First-principles data

r2SCAN+rVV10 predicts that YCa3 in P4/nmm has a heat of formation of 0.04 eV/atom. DFT-HSE06 predicts that LaPtO3 in P21/c has a theoretical bandgap of 2.52 eV. r2SCAN, from the elastic constants predicts that Mo8NiCa7O32 in P1 has a longitudinal elastic wave velocity of the polycrystalline aggregate of 5.34 km s⁻¹, a S-wave velocity VS of the polycrystalline aggregate of 2.89 km s⁻¹ and a Debye characteristic temperature from elastic data of 407 K. DFT-r2SCAN predicts that the (001) surface of Ce3B2N4 in Immm has an E_vac − EF of 2.05 eV. DFT-r2SCAN predicts that Hf5ScN5 in C2/m has a specific surface energy of the easiest face in its most favourable termination of 1.68 J m⁻². the study of doping limits (r2SCAN+rVV10, against HSE06's band edges) predicts that Pb4SeS3 in R-3m has an n-type doping limit below the CBM of -0.27 eV and a p-type dopability limit above the valence band edge of -0.65 eV. RPBE gives the (001) face of Ti4N5 in I4/m (remark: on (001), O next to Ti, H to N and Ti) a dissociation barrier of adsorbed H2O (RPBE) of 0.29 eV and a DFT-RPBE transition state energy for dissociative chemisorption of H2O of -0.12 eV. DFT-r2SCAN predicts that Rh2Zr4N in Fd-3m (NM calculation) has an atomic volume of 17.0 Å³ per atom. DFT-r2SCAN gives Ir4LuCa in F-43m a mass density of 15.54 g/cm³, a ΔE vs. competing phases of 16 meV/atom, a cohesive energy of 6.52 eV/atom and a density of states at the Fermi level of 0.83 per eV per atom. r2SCAN+rVV10 gives the (100) face of Zn2AsN3 in Cmc21 a CBM depth below vacuum (semi-local functional) of 3.82 eV and a semi-local DFT ionization potential (IP) of 5.77 eV. DFT-r2SCAN gives the (100) face of Ba(SCN)2 (barium thiocyanate) in C2/c a specific surface energy of 0.18 J m⁻². r2SCAN, over all directions gives Cs2AgBiCl6 double perovskite in Fm-3m an electron effective mass m* of 0.40 mₑ. the study of doping limits (r2SCAN, against HSE06's band edges) predicts that Al2Cu2Te3Se in C2 has an n-type doping limit below the CBM of 1.116 eV and a p-type dopability limit above the valence band edge of -0.21 eV. r2SCAN+U gives Ni7ZnMg24O32 in Pm-3m a largest local moment of 1.65 Bohr magnetons, a magnetisation μ0M of 0.04 T and a FM stabilisation energy against the most favourable competing order of -121 meV per magnetic atom. DFT-r2SCAN predicts that the (10-12) face of BiPd in P63/mmc has a specific surface energy of 0.76 J m⁻². r2SCAN+rVV10 gives AgGd2Si3 in Imm2 a largest local moment of 7.13 Bohr magnetons, a magnetisation μ0M of 0.00 T, an abs(P(EF)) of 0.00 % and a FM stabilisation energy against the most favourable competing order of -11 meV per magnetic atom. DFT-r2SCAN gives Ti15PdPb16O48 in I4mm a mass density of 7.85 g/cm³, a ΔE vs. competing phases of 14 meV/atom and a cohesive energy of 5.62 eV/atom. DFT-r2SCAN gives ZnCu2Pt in P4/mmm an atomic volume of 12.9 Å³ per atom. RPBE gives the (100) surface of Zn2SnGeAs4 in I-4 (remark: on (100), next to Ge and Zn) a RPBE activation energy for H2 dissociation from the gas phase of 0.369 eV and a DFT-RPBE transition state energy for dissociative chemisorption of H2 of 0.37 eV. G₀W₀@r2SCAN gives VO(AsO4) in P21/c a bandgap calculated with G0W0 of 4.39 eV. In the lab, Y2MgS4 (monoclinic) shows a band gap of 2.38 eV. DFT-HSE06 gives spinel Y2MgS4 in Fd-3m a theoretical bandgap of 2.79 eV. r2SCAN+rVV10 predicts that the (111) surface of Er2ZnS4 in Pnma has a specific surface energy of 0.88 J m⁻². r2SCAN+rVV10 predicts that MoIn31Sn16S16 in P2 has an atomic volume of 30.2 Å³ per atom. DFT-r2SCAN predicts that ZnMg2 in Fm-3m has a G of 17 GPa and an elastic modulus (E) of 44 GPa.